| formula | case | theory | remark | result |
|---|---|---|---|---|
| β-Si3N4(0001) with 6.0 NH2 and 6.0 NH per nm² | etch step (*N)2(*NH)SiF + HCOOH(g) → (*N)2SiF(OCHO)···*NH2 (HCOOH adding across the Si-N back bond (to *NH)), 1.50 nm² cell | transition-state theory on ωB97M-V//r²SCAN+rVV10 with a CCSD(T) cluster correction | r2SCAN+rVV10 missed its lab check on barriers; a lower path may exist | log10 of the reaction rate per free site (s⁻¹) from the gas at 1 Torr and 25 °C -9.7; log10 of the reaction rate per free site (s⁻¹) from the gas at 1 Torr and 250 °C -5.5; log10 of the reaction rate per free site (s⁻¹) from the gas at 1 Torr and 600 °C -3.1; log10 of the rate constant (s⁻¹) from the adsorbed state at 25 °C -8.2; log10 of the rate constant (s⁻¹) from the adsorbed state at 250 °C 0.3; log10 of the rate constant (s⁻¹) from the adsorbed state at 600 °C 4.8 |
| Cl-covered Si(001)-2×1, with one Ge atom just under the site | reaction GeH4(g) + Cl* → H* + GeH3Cl(g) (exchange with a surface group; the two bonds swap partners) at a surface Si atom, 2.36 nm² cell | transition-state theory on r²SCAN+rVV10 | not checked against measurements | log10 of the reaction rate per free site in s⁻¹ from the gas at 1 Torr and 400 °C -8.9; log10 of the reaction rate per free site in s⁻¹ from the gas at 1 Torr and 600 °C -6.1; log10 of the reaction rate per free site in s⁻¹ from the gas at 1 Torr and 800 °C -4.3; log10 of the reaction rate per free site in s⁻¹ from the gas at 1 Torr and 1000 °C -3.1 |
| silylated a-SiO2 (OSiMe3: 2.1 nm⁻², OH: 2.1 nm⁻²) | etch step (*O)3Si(OH) + HCl(g) → (*O)2SiCl(OH) + *OH (HCl breaking the Si-O back bond), at the Si that starts bonded to O at 1.61, O at 1.61, O at 1.62 and O at 1.65 Å, whose 1.65 Å bond breaks, 1.45 nm² cell | transition-state theory on rev-vdW-DF2//r²SCAN+rVV10 | r2SCAN+rVV10 missed its lab check on barriers; one patch of a glass that a learned potential made; one site of one small amorphous model; the reference surface relaxed to a lower form | log10 of the reaction rate per free site in s⁻¹ from the gas phase at 1 Torr and 25 °C -26.8; log10 of the reaction rate per free site in s⁻¹ from the gas phase at 1 Torr and 250 °C -14.4; log10 of the reaction rate per free site in s⁻¹ from the gas phase at 1 Torr and 600 °C -7.7; log10 of the rate constant in s⁻¹ for reaction from the adsorbed state at 25 °C -21.2; log10 of the rate constant in s⁻¹ for reaction from the adsorbed state at 250 °C -7.0; log10 of the rate constant in s⁻¹ for reaction from the adsorbed state at 600 °C 0.5 |
| stepped H-covered Si(001)-(2×1) with SB steps of the rebonded type | reaction SiCl4(g) + H* → SiCl3* + HCl(g) (exchange with a surface group; the two bonds swap partners) at a surface Si atom that is rebonded to a step, 4.73 nm² cell | transition-state theory on RPBE//r²SCAN+rVV10 | not checked against measurements; a lower path may exist | log10 of the reaction rate per free site in s⁻¹ from the gas at 1 Torr and 400 °C -16.6; log10 of the reaction rate per free site in s⁻¹ from the gas at 1 Torr and 600 °C -12.1; log10 of the reaction rate per free site in s⁻¹ from the gas at 1 Torr and 800 °C -9.2; log10 of the reaction rate per free site in s⁻¹ from the gas at 1 Torr and 1000 °C -7.2 |
| amorphous HfO2 with 6.7 F per nm² | ligand transfer F* + Zn(CH3)2 → CH3* + ZnF(CH3), which hands CH3 to a top Hf atom (originally bonded to 5 F and 1 O), 1.19 nm² cell | transition-state theory on RPBE//r²SCAN+rVV10 | r2SCAN+rVV10 missed its lab check on barriers; a higher saddle may lie on the way; a lower path may exist; one patch of a glass that a learned potential made; the barrier may be largely the molecule's release from another site; the products lie above the transition state; the surface is metastable, as it has a lower form | log10 of the reaction rate per free site (s⁻¹) from the gas at 1 Torr and 150 °C -15.2; log10 of the reaction rate per free site (s⁻¹) from the gas at 1 Torr and 250 °C -12.0; log10 of the reaction rate per free site (s⁻¹) from the gas at 1 Torr and 350 °C -9.8 |
| Br-terminated Ge(100)-(2×1) (one Br per dimer atom) | etch step (*Ge)2(*GeBr)GeBr + HBr(g) → (*Ge)2GeBr2 + *GeHBr (HBr breaking the Ge-Ge dimer bond), 1.28 nm² cell | transition-state theory on rev-vdW-DF2//r²SCAN+rVV10 | r2SCAN+rVV10 missed its lab check on barriers | log10 of the reaction rate per free site in s⁻¹ from the gas phase at 1 Torr and 25 °C -19.7; log10 of the reaction rate per free site in s⁻¹ from the gas phase at 1 Torr and 250 °C -10.0; log10 of the reaction rate per free site in s⁻¹ from the gas phase at 1 Torr and 600 °C -4.7; log10 of the rate constant in s⁻¹ for reaction from the adsorbed state at 25 °C -13.9; log10 of the rate constant in s⁻¹ for reaction from the adsorbed state at 250 °C -3.2 |
| otherwise H-terminated 4H-SiC(0001) with bilayer steps | reaction C2H2(g) → C2H2* (addition to dangling bonds; one C atom bonds to the bare site) at a bare C atom at a step's edge, a neighbouring C bears H, 2.62 nm² cell | transition-state theory on RPBE//r²SCAN+rVV10 | r2SCAN+rVV10 missed its lab check on barriers | log10 of the reaction rate per free site in s⁻¹ from the gas at 1 Torr and 1100 °C 1.0; log10 of the reaction rate per free site in s⁻¹ from the gas at 1 Torr and 1350 °C 1.5; log10 of the reaction rate per free site in s⁻¹ from the gas at 1 Torr and 1600 °C 1.8 |